CoRu2Ga3 [P4/mmm]
functional: r²SCAN
mean Bader charge on cobalt atoms: -0.25 e
mean Bader charge on ruthenium atoms: -0.60 e
mean Bader charge on gallium atoms: 0.48 e